compound, case, method, remark, ¹⁷O quadrupolar coupling constant C_Q [MHz]
non-crystalline InGaZnO4 formed by cooling at 270 kelvin per picosecond, "O atom (bonded to 3 In and 1 Zn at 2.05 to 2.22 Å), pristine, quenched model 4", r2SCAN with semicore states, such values missed their lab check; a learned potential made the glass, 1.66